First-principles data

| Formula | Theory | Remark | Result |
|---|---|---|---|
| crystalline PtTc on amorphous Al2O3 with 7 O/nm² between them | r2SCAN meta-GGA | a learned potential made the glass; this method failed its lab check | effective work function (EWF) 6.266 eV |
| amorphous SiO2/AlGaAs2 gate stack | r2SCAN meta-GGA | a learned potential made the glass; this method failed its lab check | mass density of the insulator 2.308 g/cm3; ion-clamped dielectric constant of the insulator 2.179 |
| zircon-type HfSiO4(101)/rutile IrO2(100) interface | r2SCAN+rVV10 | this method missed its lab check | high-frequency relative permittivity ε∞ of the film normal to the interface 3.78 |
| 1L SnSe in contact with TaSe2 | r2SCAN+rVV10 | - | unrelaxed work of separation W_sep 0.417 J/m^2; equilibrium interlayer distance deq 3.102 angstrom; WF of the contact 5.591 eV; vacuum level change (sheet-covered minus bare surface) -0.710 eV |
| YAlO3(100) with a Pt(111) overlayer | r2SCAN+rVV10 | this method failed a lab check: a work of adhesion's change between two substrates | interfacial work of separation 1.42 J/m^2; metal–substrate work of adhesion Wa (not exceeding 2σ_metal) 1.42 J/m^2; contact angle θ 109 degrees |
| hexagonal MoC(10-10)/orthorhombic BaMgF4(010) | r2SCAN+rVV10 with HSE06 band edges | this method failed a lab check: a barrier's change between two metals on one substrate | φBn 4.74 eV; φBp 4.72 eV |
| hexagonal MoTe2(0001) on top of rhombohedral NaYS2(0001) | r2SCAN+rVV10 with HSE06 band edges | - | band offset VBM(MoTe2) − VBM(NaYS2) -0.48 eV; band offset CBM(MoTe2) − CBM(NaYS2) -2.46 eV |
| ZnO(000-1)/HfGa3 interface | r2SCAN meta-GGA | - | interface energy -1.81 J/m^2 |